First-principles data

formula  case  theory  remark  result
chlorine diffusing through bulk iridium  -  DFT-PBEsol  the same calculation in r2SCAN missed its lab check  overall diffusion activation energy (migration plus any defect formation) 3.47 eV
Mn diffusion along the Σ3 (111)[1-10] symmetric tilt grain boundary in bcc Mo  -  DFT-r2SCAN  this method missed its lab check  diffusion activation energy along [1-10], including any defect formation 2.02 eV; diffusion activation energy along [11-2], including any defect formation 2.02 eV; activation energy in the easiest direction minus the bulk value -2.34 eV; activation enthalpy of s·δ·Dgb relative to volume diffusion, lowest-energy direction -2.90 eV
B diffusion along the Σ13 (31-40)[0001] symmetric tilt grain boundary in hcp Ru  -  DFT-r2SCAN  this method missed its lab check  diffusion activation energy along [0001], including any defect formation 1.13 eV; diffusion activation energy along [5-720], including any defect formation 2.30 eV; activation energy in the easiest direction minus the bulk value -0.62 eV; activation enthalpy of s·δ·Dgb relative to volume diffusion, lowest-energy direction -2.43 eV
diffusion of carbon along the Σ3 (112)[1-10] symmetrical tilt grain boundary in face-centered cubic rhodium  -  DFT-PBEsol  the same calculation in r2SCAN missed its lab check  diffusion activation energy along [1-10], including any defect formation 0.56 eV; diffusion activation energy along [11-1], including any defect formation 2.18 eV; activation energy in the easiest direction minus the bulk value -1.26 eV; activation enthalpy of s·δ·Dgb relative to volume diffusion, lowest-energy direction -1.80 eV
grain boundary diffusion of S along the Σ5 (310)[001] symmetric tilt grain boundary in fcc Au  -  DFT-PBEsol  the same calculation in r2SCAN missed its lab check  diffusion activation energy along [001], including any defect formation 0.74 eV
sulfur interfacial diffusion at the coincidence-lattice interface of Cu(111) against N-terminated WC-type TaN(0001)  matched at 4:3 surface cells, rotated by 30°, TaN strained by -0.6% and -0.6%  DFT-PBEsol  the same calculation in r2SCAN missed its lab check; an idealized interface  diffusion activation energy along [-101], including any defect formation 1.15 eV; diffusion activation energy along [1-21], including any defect formation 1.15 eV; activation energy in the easiest direction minus the bulk value -0.46 eV; activation enthalpy of s·δ·Dgb relative to volume diffusion, lowest-energy direction -0.62 eV
Al diffusion along the Σ13 (431)[-111] symmetric tilt grain boundary in fcc Cu  -  RPBE  the same calculation in r2SCAN missed its lab check  diffusion activation energy along [-111], including any defect formation 1.19 eV; diffusion activation energy along [2-57], including any defect formation 1.27 eV
diffusion of Ru along the Rh(111)–α-Al2O3(0001) coincidence boundary, Al2O3 being Al-terminated  matched at 3:1 surface cells, rotated by 30°, Al2O3 strained by -2.2% and -2.2%  DFT-r2SCAN  this method missed its lab check; an idealized interface; not relaxed in its magnetic state; the cell's two interfaces act on each other across the thin layer  diffusion activation energy along [-101], including any defect formation 3.14 eV; diffusion activation energy along [1-21], including any defect formation 3.14 eV; activation energy in the easiest direction minus the bulk value -0.78 eV; activation enthalpy of s·δ·Dgb relative to volume diffusion, lowest-energy direction -0.88 eV
Cu diffusion along the coincidence interface of Ir(111) with O-terminated α-quartz SiO2(0001)  matched at 13:4 surface cells, rotated by 13.9°, SiO2 strained by -0.4% and -0.4%  DFT-PBEsol  the same calculation in r2SCAN missed its lab check; an idealized interface  diffusion activation energy along [-101], including any defect formation 1.05 eV; diffusion activation energy along [1-21], including any defect formation 1.05 eV; activation energy in the easiest direction minus the bulk value -3.31 eV; activation enthalpy of s·δ·Dgb relative to volume diffusion, lowest-energy direction -4.29 eV
C diffusion along the coincidence interface of Ru(0001) with N-terminated WC-type TaN(0001)  matched at 16:13 surface cells, rotated by 13.9°, TaN strained by 2.2% and 2.2%  RPBE  the same calculation in r2SCAN missed its lab check; an idealized interface  diffusion activation energy along [2-1-10], including any defect formation 1.44 eV; diffusion activation energy along [01-10], including any defect formation 1.44 eV; activation energy in the easiest direction minus the bulk value 0.04 eV; activation enthalpy of s·δ·Dgb relative to volume diffusion, lowest-energy direction -0.49 eV
S diffusion along the coincidence interface of Cu(001) with TiN(001)  matched at 13:9 surface cells, rotated by 33.7°, TiN strained by 1.5% and 1.5%  RPBE  the same calculation in r2SCAN missed its lab check; an idealized interface  diffusion activation energy along [110], including any defect formation 0.78 eV; diffusion activation energy along [-110], including any defect formation 0.78 eV; activation energy in the easiest direction minus the bulk value -0.50 eV; activation enthalpy of s·δ·Dgb relative to volume diffusion, lowest-energy direction -1.76 eV
interphase-boundary diffusion of Ru along the coincidence-matched Cu(111)/Ti(0001) interface  matched at 4:3 surface cells, rotated by 30°, Ti strained by -0.6% and -0.6%  DFT-r2SCAN  this method missed its lab check; an idealized interface; metastable, as the host can rebuild around the defect  diffusion activation energy along [-101], including any defect formation 1.59 eV; diffusion activation energy along [1-21], including any defect formation 1.59 eV